crystal & case & theory & remark & segregation energy at the most stable site, relative to a substitutional site in bulk IrAl (negative = favorable segregation) [eV] \\
\hline
Mn_Ir at the Σ3 (112)[1-10] STGB in CsCl-type IrAl & areal solute density 1/0.88 nm⁻² & PBEsol & not checked against measurements & 0.84 \\